At the r²SCAN level, Al₁₂GaMg₁₆ [Cm] shows a plasma frequency of 3.97 eV, a rms Fermi velocity of 5.84 ×10⁵ m/s, a resistivity times mean free path of 20.4 ×10⁻¹⁶ Ω m², a lowest plasma frequency of 3.81 eV, a highest plasma frequency of 4.12 eV and a resistivity times mean free path along best axis of 19.4 ×10⁻¹⁶ Ω m².